ordered Hg0.2Cd0.8Se (R3m), p-type transport by r2SCAN + spin-orbit coupling (remark: The undoped crystal's own electrons and holes change the coefficient by 10 μV/K or more up to 10¹⁸ per cm³ at 600 K and up to 10¹⁹ at 900 K, and the second set's often at heavier doping and lower temperature too. Those values, of which some even have their sign reversed, hang on the gap, and on giving electrons and holes the same relaxation time. r2SCAN usually makes a gap too narrow. HSE06 gives these bands a gap of 0.86 eV) => maximum PF/τ at 600 K 13 ×10¹⁰ W/(m K² s), maximum PF/τ at 900 K 26 ×10¹⁰ W/(m K² s)
Bi4 Se7 Si1 (P-3m1), electrons as charge carriers by HSE06 + spin-orbit coupling => highest power factor normalised by the relaxation time at 900 K with a Seebeck coefficient of magnitude no less than 100 microvolts per K 10 ×10¹⁰ W/(m K² s)
LaTaO4 (I41/a), electrons by HSE06 + spin-orbit coupling => maximum PF/τ at room temperature 19 ×10¹⁰ W/(m K² s), maximum PF/τ at 600 K 35 ×10¹⁰ W/(m K² s), maximum PF/τ at 900 K 40 ×10¹⁰ W/(m K² s)
O11 Sr1 Ta4 (P6322), electrons as charge carriers by r2SCAN + spin-orbit coupling => maximum PF/τ at room temperature 8.8 ×10¹⁰ W/(m K² s), maximum PF/τ at 600 K 13 ×10¹⁰ W/(m K² s), maximum PF/τ at 900 K 16 ×10¹⁰ W/(m K² s)
Ca6 O8 Sn1 (Fm-3m), p-type transport by HSE06 + spin-orbit coupling => maximum PF/τ at room temperature 30 ×10¹⁰ W/(m K² s), maximum PF/τ at 600 K 44 ×10¹⁰ W/(m K² s), maximum PF/τ at 900 K 44 ×10¹⁰ W/(m K² s)
C4H5LiO2 (C2/c), electrons as charge carriers by HSE06 + spin-orbit coupling (remark: The electrons are so heavy that they may hop rather than move in bands, which the calculation assumes) => maximum PF/τ at room temperature 9.5 ×10¹⁰ W/(m K² s), maximum PF/τ at 600 K 9.7 ×10¹⁰ W/(m K² s), maximum PF/τ at 900 K 8.4 ×10¹⁰ W/(m K² s)
Li2PbO3 (C2/c), holes by r2SCAN + spin-orbit coupling => maximum PF/τ at room temperature 40 ×10¹⁰ W/(m K² s), maximum PF/τ at 600 K 50 ×10¹⁰ W/(m K² s)
Bi2 Ge2 Te5 (R3m), p-type transport by r2SCAN + spin-orbit coupling (remark: The undoped crystal's own electrons and holes change the coefficient by 10 μV/K or more up to 10¹⁹ per cm³ at 300 K, up to 10²⁰ at 600 K and up to 10²⁰ at 900 K, and the second set's often at heavier doping and lower temperature too. Those values, of which some even have their sign reversed, hang on the overlap, and on giving electrons and holes the same relaxation time. r2SCAN can close a real gap. HSE06 gives these bands no gap) => maximum PF/τ at room temperature 2.4 ×10¹⁰ W/(m K² s), maximum PF/τ at 600 K 2.3 ×10¹⁰ W/(m K² s), maximum PF/τ at 900 K 5.8 ×10¹⁰ W/(m K² s)
Bi1 S3 Sb3 Te3 (Cm), electrons as charge carriers by HSE06 + spin-orbit coupling => maximum PF/τ at 900 K 28 ×10¹⁰ W/(m K² s)
lithium yttrium tungstate (P2/c), p-type transport by HSE06 + spin-orbit coupling => maximum PF/τ at room temperature 8.7 ×10¹⁰ W/(m K² s), maximum PF/τ at 600 K 16 ×10¹⁰ W/(m K² s), maximum PF/τ at 900 K 18 ×10¹⁰ W/(m K² s)
RbPO3 (P21/c), holes by HSE06 + spin-orbit coupling (remark: The holes are so heavy that they may hop rather than move in bands, which the calculation assumes) => maximum PF/τ at room temperature 5.7 ×10¹⁰ W/(m K² s)
CsVO3 (Pbcm), holes by HSE06 + spin-orbit coupling (remark: The holes are so heavy that they may hop rather than move in bands, which the calculation assumes) => maximum PF/τ at room temperature 14 ×10¹⁰ W/(m K² s), maximum PF/τ at 600 K 17 ×10¹⁰ W/(m K² s), maximum PF/τ at 900 K 17 ×10¹⁰ W/(m K² s)
PtSi3P2 (P1), holes by HSE06 + spin-orbit coupling => maximum PF/τ at 900 K 53 ×10¹⁰ W/(m K² s)
As1 Sb1 Te3 (C2/m), p-type transport by r2SCAN + spin-orbit coupling (remark: The undoped crystal's own electrons and holes change the coefficient by 10 μV/K or more up to 10¹⁸ per cm³ at 300 K, up to 10¹⁹ at 600 K and up to 10²⁰ at 900 K, and the second set's often at heavier doping and lower temperature too. Those values, of which some even have their sign reversed, hang on the gap, and on giving electrons and holes the same relaxation time. r2SCAN usually makes a gap too narrow. HSE06 gives these bands a gap of 0.35 eV) => maximum PF/τ at 900 K 63 ×10¹⁰ W/(m K² s)
ZnPdPt2O6 (Cmmm), electrons by HSE06 + spin-orbit coupling => maximum PF/τ at room temperature 15 ×10¹⁰ W/(m K² s), maximum PF/τ at 600 K 37 ×10¹⁰ W/(m K² s), maximum PF/τ at 900 K 52 ×10¹⁰ W/(m K² s)
ordered SnTe0.2S0.8 (C2/m), p-type transport by HSE06 + spin-orbit coupling => maximum PF/τ at 900 K 47 ×10¹⁰ W/(m K² s)
tetraindium triselenide (Pnnm), electrons as charge carriers by HSE06 + spin-orbit coupling => highest power factor normalised by the relaxation time at 900 K with a Seebeck coefficient of magnitude no less than 100 microvolts per K 32 ×10¹⁰ W/(m K² s)
SrLa2F8 (Cm), electrons by HSE06 + spin-orbit coupling => maximum PF/τ at room temperature 3.7 ×10¹⁰ W/(m K² s), maximum PF/τ at 600 K 9.5 ×10¹⁰ W/(m K² s), maximum PF/τ at 900 K 15 ×10¹⁰ W/(m K² s)
La1 Nb3 O9 (P21/m), p-type transport by r2SCAN + spin-orbit coupling (remark: The holes are so heavy that they may hop rather than move in bands, which the calculation assumes) => maximum PF/τ at room temperature 17 ×10¹⁰ W/(m K² s), maximum PF/τ at 600 K 23 ×10¹⁰ W/(m K² s), maximum PF/τ at 900 K 25 ×10¹⁰ W/(m K² s)
MgP2 (Cmce), holes by r2SCAN + spin-orbit coupling (remark: The undoped crystal's own electrons and holes change the coefficient by 10 μV/K or more up to 10¹⁸ per cm³ at 900 K, and the second set's often at heavier doping and lower temperature too. Those values hang on the gap, and on giving electrons and holes the same relaxation time. r2SCAN usually makes a gap too narrow. HSE06 gives these bands a gap of 1.30 eV) => maximum PF/τ at 600 K 20 ×10¹⁰ W/(m K² s), maximum PF/τ at 900 K 41 ×10¹⁰ W/(m K² s)
Re4Si7 (Cm), holes by r2SCAN + spin-orbit coupling (remark: The undoped crystal's own electrons and holes change the coefficient by 10 μV/K or more up to 10¹⁹ per cm³ at 300 K, up to 10²⁰ at 600 K and up to 10²⁰ at 900 K, and the second set's often at heavier doping and lower temperature too. Those values, of which some even have their sign reversed, hang on the overlap, and on giving electrons and holes the same relaxation time. HSE06 gives these bands a gap of 0.25 eV) => maximum PF/τ at 900 K 12 ×10¹⁰ W/(m K² s)
Cu1 La1 Sn1 (P63/mmc), electrons as charge carriers by HSE06 + spin-orbit coupling => maximum PF/τ at 600 K 5.7 ×10¹⁰ W/(m K² s)
Aurivillius-phase Bi2W2O9 (Pbcn), p-type transport by r2SCAN + spin-orbit coupling => maximum PF/τ at 600 K 19 ×10¹⁰ W/(m K² s), maximum PF/τ at 900 K 22 ×10¹⁰ W/(m K² s)
Ga1 P3 Sr3 (Cmce), electrons as charge carriers by r2SCAN + spin-orbit coupling (remark: The undoped crystal's own electrons and holes change the coefficient by 10 μV/K or more up to 10¹⁸ per cm³ at 900 K, and the second set's often at heavier doping and lower temperature too. Those values hang on the gap, and on giving electrons and holes the same relaxation time. r2SCAN usually makes a gap too narrow. HSE06 gives these bands a gap of 1.37 eV) => maximum PF/τ at room temperature 3.2 ×10¹⁰ W/(m K² s)
Mg2 O4 Pd1 (Cmmm), p-type transport by HSE06 + spin-orbit coupling => highest power factor normalised by the relaxation time at room temperature with a Seebeck coefficient of magnitude no less than 100 microvolts per K 6.2 ×10¹⁰ W/(m K² s)
Yb3PbO (Pm-3m), electrons by HSE06 + spin-orbit coupling => maximum PF/τ at room temperature 19 ×10¹⁰ W/(m K² s), maximum PF/τ at 600 K 28 ×10¹⁰ W/(m K² s), maximum PF/τ at 900 K 28 ×10¹⁰ W/(m K² s)
6H-cadmium iodide (P-3m1), p-type transport by HSE06 + spin-orbit coupling => maximum PF/τ at 900 K 42 ×10¹⁰ W/(m K² s)
Ge1 Hg1 Se1 (C2/m), p-type transport by r2SCAN + spin-orbit coupling (remark: The undoped crystal's own electrons and holes change the coefficient by 10 μV/K or more up to 10²⁰ per cm³ at 300 K, up to 10²⁰ at 600 K and up to 10²⁰ at 900 K, and the second set's often at heavier doping and lower temperature too. Those values, of which some even have their sign reversed, hang on the overlap, and on giving electrons and holes the same relaxation time. r2SCAN can close a real gap. HSE06 gives these bands no gap) => maximum PF/τ at room temperature 0.47 ×10¹⁰ W/(m K² s)
Bi2 Ge3 Se6 (R3m), electrons as charge carriers by HSE06 + spin-orbit coupling => maximum PF/τ at room temperature 0.14 ×10¹⁰ W/(m K² s), maximum PF/τ at 600 K 1.7 ×10¹⁰ W/(m K² s), maximum PF/τ at 900 K 2.6 ×10¹⁰ W/(m K² s)
As4 K1 N3 O6 (P6/mmm), electrons as charge carriers by HSE06 + spin-orbit coupling => highest power factor normalised by the relaxation time at 600 K with a Seebeck coefficient of magnitude no less than 100 microvolts per K 9.9 ×10¹⁰ W/(m K² s)
Cl3 H3 N1 Sc1 (P-1), electrons as charge carriers by HSE06 + spin-orbit coupling => maximum PF/τ at 600 K 8.5 ×10¹⁰ W/(m K² s), maximum PF/τ at 900 K 8.6 ×10¹⁰ W/(m K² s)
Al1 Ga1 O3 (Pna21), p-type transport by HSE06 + spin-orbit coupling (remark: The holes are so heavy that they may hop rather than move in bands, which the calculation assumes) => maximum PF/τ at 600 K 12 ×10¹⁰ W/(m K² s), maximum PF/τ at 900 K 12 ×10¹⁰ W/(m K² s)